{"formula": "Ga2PSb", "sg": "P3m1", "case": "+2% biaxial strain in the (0001) plane, other dimensions held", "xc": "DFT (PBE)", "density of states within about 0.2 eV of the Fermi energy [states/eV per atom]": 0.065, "energy relative to the unstrained structure [meV/atom]": 7.846, "average of the two in-plane principal stresses (tension taken as positive) [GPa]": 2.500}
{"formula": "ThHg2", "sg": "P63/mmc", "case": "-3.6% biaxial strain in the (10-10) plane", "xc": "optB88-vdW", "density of states within about 0.2 eV of the Fermi energy [states/eV per atom]": 0.620}
{"formula": "Ag4In", "sg": "P-6m2", "xc": "DFT (PBEsol)", "density of states within about 0.2 eV of the Fermi energy [states/eV per atom]": 0.249}
{"formula": "dicalcium silicide (Ca2Si)", "sg": "P6_3/mmc", "xc": "r2SCAN meta-GGA", "density of states within about 0.2 eV of the Fermi energy [states/eV per atom]": 0.066}
{"formula": "TiTa2Nb2N5", "sg": "C2/m", "case": "+1% biaxial strain in the (010) plane", "xc": "DFT (PBEsol)", "density of states within about 0.2 eV of the Fermi energy [states/eV per atom]": 0.356, "energy relative to the unstrained structure [meV/atom]": 4.563, "average of the two in-plane principal stresses (tension taken as positive) [GPa]": 6.900}
{"formula": "NbMoCSi", "sg": "R3m", "xc": "LAK", "density of states within about 0.2 eV of the Fermi energy [states/eV per atom]": 0.813, "average Fermi velocity [10⁵ m/s]": 3.680}
{"formula": "PdIr", "sg": "P-3m1", "xc": "DFT (PBEsol)", "density of states within about 0.2 eV of the Fermi energy [states/eV per atom]": 1.560}
{"formula": "Mn3WP2As2", "sg": "Pm", "case": "+2.4% biaxial strain in the (001) plane", "xc": "DFT (PBEsol)", "density of states within about 0.2 eV of the Fermi energy [states/eV per atom]": 0.500, "spin polarization near the Fermi level [%]": -25.56, "highest spin moment of any atom [μB]": 2.048, "energy relative to the unstrained structure [meV/atom]": 12.56, "average of the two in-plane principal stresses (tension taken as positive) [GPa]": 6.040}